compound, system, theory, remark, result
Mo(110) with one threefold-site O atom per two top-layer Mo atoms (2×1 periodicity), "F atom (bonded to 3 Mo of the surface; one of 2 alike) of reacted XeF2 (split into Xe (with no bond to the surface) and 2 × F (on Mo)), coverage 0.89 per nm²", RPBE ΔSCF on r²SCAN+rVV10 geometries, not checked against measurements; other products may be lower, ΔBE(F 1s) vs. F bonded to Xe in XeF2(g) (adsorbate-free surface work function Φ added) -2.05 eV
non-crystalline In–Ga–Zn oxide with [In]:[Ga]:[Zn] = 4:2:3, "O vacancy (charge +1; the missing O was bonded to 1 In, 1 Ga and 1 Zn; nearest metals Ga at 1.7 Å, In at 2.0 Å, Zn at 2.3 Å, In at 3.2 Å and Zn at 3.4 Å)", LAK on r²SCAN geometries, not checked against measurements; a learned potential made the glass; this form is never the stable one in HSE06, "second-moment width √M2 of the full In, Ga and H ESR hyperfine envelope 81.4 mT; standard deviation of the full EPR spectrum due to In, Ga and H hyperfine splittings excluding the largest-contributing nucleus 45.3 mT; spin delocalization (participation ratio, fraction of the ~170-atom cell) 0.056"
the aqueous equilibrium [TiF(OH)(H2O)4]²⁺ + HF ⇌ [TiF2(H2O)4]²⁺ + H2O, -, LC-ωPBE-D3(BJ)/SMD//B3LYP-D4 with no outer waters, "not checked against measurements, and ωB97M-V/SMD's mean absolute error on binding constants is 8.1 log units", log10 equilibrium constant (25 °C) 2.2
"hydroxylated α-Al2O3(0001), with 15.3 bridging OH per nm²", "surface Al atom (bonded to 5 O; 1.3 Å below the adsorbate-free surface's top heavy atom) beside intact adsorbed SnBr4, coverage 0.73 per nm²", r²SCAN on r²SCAN+rVV10 geometries, a bond of the surface opens, "ground-state partial charge on Al from Bader analysis 2.51 e; Bader charge on Al in the core-hole state, including the charge of the hole 2.96 e"